Computed values

With DFT-r2SCAN, we obtain for substitutional Zr on the Si site neighboring substitutional C on the O site in α-quartz SiO₂ (q = +2) (remark: such values missed their lab check) an O 1s binding energy shift relative to defect-free bulk in the initial-state approximation (single atom 3.9 Å from the defect centre) of 1.59 eV, a Si 2p binding energy shift relative to defect-free bulk in the initial-state approximation (single atom 4.2 Å from the defect centre) of 2.30 eV and a Si 2p binding energy shift relative to defect-free bulk in the initial-state approximation (single atom 4.3 Å from the defect centre) of 2.02 eV.